Calculated properties

Q: What does harmonic transition-state theory on optB88-vdW//rev-vdW-DF2 give for the loss of one H atom from adsorbed BHCl₂ to the Mo(321) surface, leaving BCl₂* and H* (remark: the same calculation in rev-vdW-DF2 missed its lab check on barriers; a reactant or product has no intact minimum)?
A: The log10 of the forward rate constant in s⁻¹ at 200 °C is 8.1, the log10 of the forward rate constant in s⁻¹ at 300 °C is 9.1, the log10 of the forward rate constant in s⁻¹ at 400 °C is 9.8 and the base-10 logarithm of the reactive sticking coefficient at 300 °C is 0.0.

Task: estimate the transition-state theory on rev-vdW-DF2//r²SCAN+rVV10 result for the reaction Mo(CO)6 → Mo(CO)5* + CO at a full inhibitor layer of 2,2,6,6-tetramethyl-3,5-heptanedione (enol) (bound by Hthd + OH* → C11H19O2* + H2O; 1.4 per nm²) on a-SiO₂ slab with 4.1 surface OH per nm² (cell footprint 1.45 nm², gas pressure set to 10 Pa) (remark: not checked against measurements; an unconfirmed saddle; one patch of a glass that a learned potential made; the reference layer relaxed to a lower form; the separated products may be too high; the slab has a lower form; with estimated vibrations).
Answer: common logarithm of the net per-site reaction rate in s⁻¹ at 150 °C, competition from other reactions ignored -18.9, common logarithm of the net per-site reaction rate in s⁻¹ at 250 °C, competition from other reactions ignored -15.4 and common logarithm of the net per-site reaction rate in s⁻¹ at 350 °C, competition from other reactions ignored -13.0

Q: What does ωB97M-V without VV10//ωB97X-D3(BJ) give for gaseous InH(NMe2)2 (name: bis(dimethylamido)hydridoindium)?
A: The μ_tot is 0.10 D.

Task: estimate the optB88-vdW//r²SCAN+rVV10 result for the reaction SiMe2(NMe2)2 → SiMe2(NMe2)* + NMe2* (with further changes of bonds; SiMe2(NMe2)2 = bis(dimethylamino)dimethylsilane) on bare C54-TiSi2(001) (1.57 nm² cell) (remark: not checked against measurements; other bonds change too; the slab has a lower form).
Answer: ΔE, separated reactants → adsorbed products -1.91 eV

Task: estimate the scalar-relativistic MP2 result for the isolated neutral He–Rb diatomic system (lowest electronic state obtained, classical binary collision, repulsive part of the potential only, energy in the centre-of-mass frame) (remark: not checked against measurements).
Answer: diffusion cross-section Q⁽¹⁾ at E = 100 eV 1.69 Å², diffusion cross-section Q⁽¹⁾ at E = 300 eV 0.793 Å², diffusion cross-section Q⁽¹⁾ at E = 1000 eV 0.288 Å² and diffusion cross-section Q⁽¹⁾ at E = 3000 eV 0.0998 Å²

Q: What does DD-RSH-CAM give for an Au substitutional on Zn in wurtzite ZnO (remark: this method missed its lab check on levels)?
A: The FWHM at 300 K of the luminescence from electron capture by a centre of charge +1 is 0.51 eV.

Q: What does r²SCAN+rVV10 on rescaled rev-vdW-DF2 geometries give for Pt occupying a single Si vacancy 2.6 Å below the MnP-type RhSi(011) surface with Si termination (b < a < c setting) (remark: the same calculation in rev-vdW-DF2 missed its lab check on pure metals)?
A: The Pt_Si defect formation energy with chemical potentials from solid Pt and solid Si is 3.03 eV and the segregation energy ΔE_seg referenced to a like site 4.2 Å beneath the surface (negative values favour this site) is -0.19 eV.

Task: estimate the HISS result for an Ag substitutional on Ga in Ga1 In1 O4 Zn1 [P2/m] (ordered-cation model, N↑ − N↓ equivalent to 1 μB at q = -1 and 0 μB at q = -2) (remark: such values missed their lab check).
Answer: vertical photoionization energy for electron emission from charge state -2 2.27 eV and vertical luminescence energy for valence-band hole capture, initial defect charge -2 1.77 eV

Task: estimate the HSE06 on r²SCAN+rVV10 geometries result for Ti-doped monoclinic ZrO₂ (P21/c) with 6.25% of cation sites substituted (Zr₃₀Ti₂O₆₄ SQS supercell, one configuration, matched to the polar phase's (111) plane at +1% biaxial strain, own lowest-energy orientation) (remark: not checked against measurements).
Answer: HOMO energy relative to the polar Pca2_1 film, anion-aligned -0.18 eV and conduction band minimum relative to that of the polar Pca21 film (aligned at the anions) 0.04 eV

Q: What does r²SCAN give for an In atom (bonded to 6 O; to 5 O without the defect; 3.95 Å from the defect) at an O vacancy holding one H (charge -1; as H on metal; the missing O was bonded to 1 In and 2 Zn; nearest metals Zn at 1.8 Å, In at 2.1 Å, Zn at 2.8 Å, Zn at 2.8 Å and Zn at 3.0 Å) in amorphous multicomponent oxide with In, Ga and Zn cations in a mole ratio of 1:3:6 (remark: such values missed their lab check, which had only other elements; a learned potential made the glass; it may ionize in a larger cell; metals trap two of the electrons, and in HSE06 such forms are almost never as stable as charge +1)?
A: The ¹¹⁵In quadrupole coupling C_Q (eQV_zz/h) is 259 MHz and the quadrupolar asymmetry parameter ηQ is 0.40.

Task: estimate the scalar-relativistic CCSD(T) result for the isolated neutral H–Rb diatomic system (lowest state identified, atoms colliding head-on, vs. initial relative kinetic energy) (remark: not checked against measurements).
Answer: apsis of the collision at 1 eV 1.519 angstrom, apsis of the collision at 3 eV 1.352 angstrom, apsis of the collision at 10 eV 1.052 angstrom, apsis of the collision at 100 eV 0.506 angstrom, apsis of the collision at 300 eV 0.3131 angstrom and apsis of the collision at 1000 eV 0.175 angstrom

Q: What does ωB97M-V//ωB97X-D3(BJ) give for the reaction SbHF(g) + e⁻ → SbH⁺(g) + F(g) + 2e⁻ (remark: not checked against measurements)?
A: The thermochemical threshold at 0 K is 12.79 eV.

Task: estimate the ωB97M-V//ωB97X-D3(BJ) result for the gas-phase dissociation AlCl2(StBu)⁻ → AlCl2⁻ + StBu (remark: not checked against measurements).
Answer: energy of dissociation at 0 K 2.41 eV

Task: estimate the B3LYP-D4/C-PCM result for the second transition state in the aqueous cleavage of the Ge-Ge bond of GeH2(GeH3)-GeH3 (a cluster model of germanium) by water (helped by F⁻) (3 further explicit waters, etchant at 1 mol/L, direct path with no adduct; at this point: 2 H transfers).
Answer: length of the Ge–Ge bond to the leaving group 4.268 angstrom and imaginary frequency magnitude 861 cm^-1

Q: What does r²SCAN with semicore states give for a Ga atom (bonded to 4 O at 1.83 to 1.91 Å) in amorphous oxide of Ga and Zn in the atomic ratio 2:1 (undefected host, quenched structure no. 1) (remark: such values missed their lab check; a learned potential made the glass)?
A: The nuclear quadrupole coupling constant C_Q of ⁷¹Ga is -10.6 MHz.

Task: estimate the RPBE on r²SCAN+rVV10 geometries result for one Cr adatom on free-standing monolayer 1H-MoS₂ with a 21.8° pentagon-heptagon tilt boundary containing S-S bonds (remark: not checked against measurements; assumes that the spin changes freely; leaving the opening costs more).
Answer: ΔE‡ for passage through the sheet from the most stable site 1.37 eV